Compound; Space group; Case; Functional; Remark; Result
SrPd4Si4; -; (100) slab, slab thickness of about 8 Å, surface indexed in the ordered cell; hybrid DFT (HSE06); -; mean density of states in a window of roughly ±0.2 eV centred on E_F 0.176 states/eV per atom
half-Heusler DyPtSb; -; -; DFT (PBEsol); -; "mean density of states in a window of roughly ±0.2 eV centred on E_F 2.863 states/eV per atom; Fermi velocity averaged over the Fermi surface 0.476 10⁵ m/s; spin polarization around the Fermi energy -94.82 %; highest spin magnetic moment among all atomic sites 4.805 μB"
Ag4CuAl3; P2/m; (110) facet, t_film = 7.4 Å; r2SCAN+D4+SOC; -; mean density of states in a window of roughly ±0.2 eV centred on E_F 0.326 states/eV per atom
Sr2IrZn; R3m; -; DFT (r2SCAN); -; "mean density of states in a window of roughly ±0.2 eV centred on E_F 0.700 states/eV per atom; Fermi velocity averaged over the Fermi surface 4.215 10⁵ m/s"
BaPb3; R-3m; (0001) facet, t_film = 14.3 Å; rev-vdW-DF2; -; mean density of states in a window of roughly ±0.2 eV centred on E_F 0.547 states/eV per atom
Zr2AlN; R-3m; -; DFT-LDA; -; "mean density of states in a window of roughly ±0.2 eV centred on E_F 0.380 states/eV per atom; Fermi velocity averaged over the Fermi surface 4.378 10⁵ m/s"
Y2Co2Zn; Immm; (100) surface, 8.1 Å film; hybrid DFT (HSE06); -; mean density of states in a window of roughly ±0.2 eV centred on E_F 0.431 states/eV per atom
Rb2TcBr2I4; C2/m; (110) facet, t_film = 12.3 Å; DFT (PBEsol); -; mean density of states in a window of roughly ±0.2 eV centred on E_F 1.196 states/eV per atom
Mg2CuNiGe2; -; (010) slab, ~12 Å thick ({001} of the parent tetragonal lattice), outermost Mg replaced by In; DFT (PBEsol); doubtful; mean density of states in a window of roughly ±0.2 eV centred on E_F 0.566 states/eV per atom
Au6AgSn8; R-3; (11-20) surface, 8.1 Å film; rev-vdW-DF2; doubtful; mean density of states in a window of roughly ±0.2 eV centred on E_F 0.395 states/eV per atom
LaY3Ag2; P4/mmm; (110) surface, 7.6 Å film; DFT (r2SCAN); -; mean density of states in a window of roughly ±0.2 eV centred on E_F 1.254 states/eV per atom
ScNbB3; Cmcm; (001) facet, t_film = 9.3 Å; DFT (r2SCAN); -; mean density of states in a window of roughly ±0.2 eV centred on E_F 0.345 states/eV per atom
Co3Al2Si; P4/mmm; -; DFT (PBEsol); -; "mean density of states in a window of roughly ±0.2 eV centred on E_F 0.484 states/eV per atom; spin polarization around the Fermi energy 24.82 %; shear modulus (VRH average) 106.6 GPa; Hill-averaged Young's modulus 272.4 GPa; c11 304.6 GPa; c12 158.9 GPa"
Y6P5As; C2/m; (010) facet, t_film = 17.9 Å; DFT (PBEsol); -; mean density of states in a window of roughly ±0.2 eV centred on E_F 0.186 states/eV per atom
Sc3GeN; P4/mbm; -; r2SCAN+SOC; -; mean density of states in a window of roughly ±0.2 eV centred on E_F 0.814 states/eV per atom
ScZrRuIr; F-43m; (110) surface, 4.5 Å film; r2SCAN+SOC; -; mean density of states in a window of roughly ±0.2 eV centred on E_F 0.470 states/eV per atom
Co2AlSi2; P-3m1; (10-10) facet, t_film = 6.7 Å; DFT-LDA; -; mean density of states in a window of roughly ±0.2 eV centred on E_F 0.508 states/eV per atom
LaNi2Zn5; -; (010) film, about 7 Å thick (on the ordered crystal's own axes), with Cd for the outermost Zn; hybrid DFT (HSE06); doubtful; mean density of states in a window of roughly ±0.2 eV centred on E_F 0.496 states/eV per atom
NdCo2B2; I4/mmm; -; PBEsol+SOC; -; "mean density of states in a window of roughly ±0.2 eV centred on E_F 1.520 states/eV per atom; highest spin magnetic moment among all atomic sites 2.913 μB; magnitude of the largest atomic orbital magnetic moment 2.671 μB"
CoCu3Al; I4mm; (110) facet, t_film = 7.5 Å; DFT (PBEsol); -; "mean density of states in a window of roughly ±0.2 eV centred on E_F 0.734 states/eV per atom; spin polarization around the Fermi energy -45.16 %; highest spin magnetic moment among all atomic sites 1.777 μB"
RuRh2Pt6; C2/m; -; DFT-LDA; -; mean density of states in a window of roughly ±0.2 eV centred on E_F 1.619 states/eV per atom
YInBi2; P4/mmm; (110) facet, t_film = 11.8 Å; r2SCAN+rVV10; -; mean density of states in a window of roughly ±0.2 eV centred on E_F 0.501 states/eV per atom
Ti3S; Cmcm; (110) facet, t_film = 9.4 Å; hybrid DFT (HSE06); -; mean density of states in a window of roughly ±0.2 eV centred on E_F 0.448 states/eV per atom
Fe2IrAl3; P4/mmm; (110) surface, 6.2 Å film; mBEEF; -; "mean density of states in a window of roughly ±0.2 eV centred on E_F 0.600 states/eV per atom; spin polarization around the Fermi energy -35.70 %; highest spin magnetic moment among all atomic sites 2.269 μB"